DFT results

Q: What does HSE06 on r2SCAN geometries (VASP) give for As vacancy at an intrinsic stacking fault on the (111) plane of gallium monoarsenide (space group F-43m, no. 216) (charge state +1, relative to its bulk site on the lower-energy side of the polar fault) (remark: not checked against measurements; uncertain by about 0.005 eV from the potential step across the fault)?
A: The site energy (0.4 Å from the fault's middle towards the anion face, in hexagonal stacking) is -0.083 eV and the site energy (2.9 Å from the fault's middle towards the cation face, in hexagonal stacking) is 0.045 eV.